Calculated properties

crystal & space group & case & method & result \\
\hline
W$_2$Ni$_3$Os$_3$ & Pmn2$_1$, no. 31 & - & PBE & net spin moment 0.00 μB per atom \\
CsSbTeO$_6$ & P312, no. 149 & - & r2SCAN & bulk elastic modulus 56 GPa \\
MoTeSe & P3m1, no. 156 & - & r²SCAN+rVV10 & volumetric mass density 7.28 g/cm3; decomposition energy (negative if stable) 28 meV atom⁻¹; E$_{coh}$ 4.24 eV/atom \\
Y$_2$Zn$_{17}$ & R$\bar{3}$m, no. 166 & - & r2SCAN & net spin moment 0.00 μB per atom \\
RuVO$_5$ & Cmc2$_1$, no. 36 & - & r²SCAN+U & highest magnetic moment on any atom 1.04 μ_B; net magnetization 0.00 T; ferromagnetic stabilization energy relative to the lowest competing magnetic order -166 meV per magnetic atom \\
ThTaN$_3$ & R$\bar{3}$c, no. 167 & - & r2SCAN & net spin moment 0.00 μB per atom \\
Ge$_3$As$_2$ & C2/m, no. 12 & - & r2SCAN & bulk elastic modulus 35 GPa \\
FeGa$_2$Ge & P4$_2$/mnm, no. 136 & - & r²SCAN+rVV10 & calculated E$_g$ 0.00 eV \\
MgCdI$_4$ & Cm, no. 8 & gap: HSE06, wavelength: 589, thickness: 500 & an independent-particle absorption spectrum (r²SCAN+rVV10, shifted to HSE06's gap) & reciprocal dispersive power 18.0 \\
Cr$_2$NbO$_6$ & P312, no. 149 & - & PBE & calculated E$_g$ 0.00 eV \\
SrAgSi & P-6m2 & - & PBE & volumetric mass density 4.87 g/cm3; decomposition energy (negative if stable) 92 meV atom⁻¹; E$_{coh}$ 3.23 eV/atom; density of states at the Fermi level 0.62 per eV per atom \\
Li$_3$Y$_2$AsP$_2$ & R3m, no. 160 & - & r²SCANh & calculated E$_g$ 0.39 eV \\